* one Co adatom on graphene stretched biaxially by 1.5%: r²SCAN+rVV10 (remark: functionals disagree on its spin) distance to the nearest C atom (at its lowest site) 2.22 Å, height above the clean surface's outermost atom (at its lowest site) 1.68 Å, Bader charge (at its lowest site) 0.45 e, magnitude of its Hirshfeld spin moment (at its lowest site) 2.50 μB